Simulation summary

CdBrF in Pmmn by GW (G0W0@r2SCAN) => calculated band gap 4.41 eV
Tl<sub>2</sub>Pb<sub>2</sub>Te<sub>3</sub> in I2<sub>1</sub>3 by HSE06 hybrid DFT => calculated band gap 1.06 eV
thiospinel ZnCo<sub>2</sub>S<sub>4</sub> by DFT (PBE) => calculated band gap 0.58 eV
CaCdSn in Pnma by HSE06 hybrid DFT => calculated band gap 0.00 eV
Ag<sub>2</sub>TiSe<sub>3</sub> in Fmm2 by HSE06+D3 => calculated band gap 0.49 eV
Cs<sub>2</sub>PbZnF<sub>6</sub> in Fm-3m by PBE0 => calculated band gap 6.48 eV
AcICl3 in P21 by HSE06 hybrid DFT => calculated band gap 2.38 eV
Fr<sub>2</sub>TaOF<sub>5</sub> in Cmc2<sub>1</sub> by HSE06 hybrid DFT => calculated band gap 6.76 eV